r²SCAN gives CaLaNi4Ge4 in P4/mmm a worst-axis resistivity scaling figure of merit ρ_0 × λ of 13.5 ×10⁻¹⁶ Ω m². r²SCAN gives SrRhCuSi2 in #119 a worst-axis resistivity scaling figure of merit ρ_0 × λ of 13.3 ×10⁻¹⁶ Ω m². r2SCAN+U predicts that Mn2TiV3(PO4)6 in #1 has a magnetization M of 0.00 μB/atom. r2SCAN shifted to the HSE06 gap gives BaSr2TiO5 in #71 a direct absorption onset at α = 1 μm⁻¹ of 4.52 eV, a computed absorption threshold measured from the band-gap energy of 0.21 eV, a direct absorption onset at α = 10 μm⁻¹ of 4.79 eV, a direct-transition absorption coefficient α(589 nm) of 0.00 per μm and a photovoltaic efficiency limit of a 0.5 μm film from direct optical transitions of 0.0 %. r2SCAN+U+rVV10 gives K2TlCuCl5 in #123 a Cu–Cl nearest-neighbor distance of 2.31 Å, a Tl–Cl nearest-neighbor distance of 2.92 Å and a K–Cl nearest-neighbor distance of 3.24 Å. r2SCAN+rVV10 predicts that SrAg2RuCl8 in #2 has a magnetization M of 0.00 μB/atom. r²SCAN gives Ca2Te3O8 in #15 an electric field gradient (EFG) V_zz at calcium nuclei of 1.56 ×10²¹ V/m², a Ca-site field-gradient asymmetry parameter of 0.99, a magnitude of e²qQ/h at the Ca site of 1.54 MHz and a highest NQR transition frequency for Ca of 0.295 MHz. r²SCAN predicts that LaPtCuIn5 in #44 has a cell volume per atom of 22.7 Å3/atom.